First-principles data

HSE06 run on C (Fd-3m), As on C's site next to Si on C's site finished: ε(+/−) − E_v = 4.54 eV, E_c − ε(+/−) = 0.77 eV
r2SCAN with HSE06 band edges run on Hf₂Na₅F₁₃ (C2/m, No. 12), Sc dopant on a Hf site (remark: further charges may be stable) finished: ε(0/−) − E_v = 3.47 eV, E_c − ε(0/−) = 5.55 eV
HSE06 run on stannite GaZn₂CuSe₄ (I-42m, No. 121), Cu antisite on the Zn site finished: ε(0/−) − E_v = 0.41 eV, E_c − ε(0/−) = 1.39 eV
r2SCAN with HSE06 band edges run on wollastonite-2M (CaSiO₃), F dopant on an O site, Wyckoff position 4e at (0.24, 0.63, 0.01) finished: ε(+/−) − E_v = 4.89 eV, E_c − ε(+/−) = 1.82 eV